We ran r2SCAN meta-GGA on the Pd_Hf defect in monoclinic HfO2 (net magnetization 1 μB (q = +1), 0 μB (q = 0)) (remark: one charge would lose its carrier to a band; the host also self-traps holes; such energies were too low in their lab check) and found that its vertical excitation energy from the VBM to the defect level, initial charge state +1 is 0.65 eV.

We ran HSE06 hybrid DFT on the N_i defect in alpha-quartz SiO2 (net magnetization 1 μB (q = -2), 0 μB (q = -3), metastable geometry for q = -2) (remark: one charge is never the lowest (negative U); an unsure charge correction; such energies were too low in their lab check) and found that its E_opt (vertical), electron photoionization to the conduction band from charge -3 is 4.06 eV and its classical (Franck-Condon) emission energy for radiative hole capture at charge -3 is 3.77 eV.

We ran r2SCAN meta-GGA on the N_Si defect in β-Si3N4 (net magnetization 1 μB (q = -4), 0 μB (q = -5)) (remark: one charge is never the lowest (negative U); the same atoms are lower as another defect; an unsure charge correction; such energies were too low in their lab check) and found that its E_opt (vertical), electron photoionization to the conduction band from charge -5 is 2.17 eV and its classical (Franck-Condon) emission energy for radiative hole capture at charge -5 is 2.82 eV.

We ran HSE06 hybrid DFT on a vacancy of O in HfZrO4 in Pc (on the O site with 2 Hf + 2 Zr neighbours at a mean 2.19 Å, net spin 1 μB at charge -1 and 0 μB at charge -2) (remark: such energies were too low in their lab check) and found that its E_opt (vertical), electron photoionization to the conduction band from charge -2 is 1.10 eV.